an O vacancy with added 2 H near the interface of SiO2 on the polar faces of 4H-SiC (2.6 Å deep in amorphous SiO₂ measured from interface 1, SiO₂ on the (0001) Si face of 4H-SiC) was studied in TASK (remark: one site in one model; a metastable level in HSE06; includes a wider rearrangement of the stack; its rebonding leaves an atom further out short of a bond; the same calculation in HSE06 missed its lab check), where its +2/+1 trap level above the valence band edge of 4H-SiC equals 0.81 eV and its +1/0 trap level above the valence band edge of 4H-SiC equals 0.33 eV.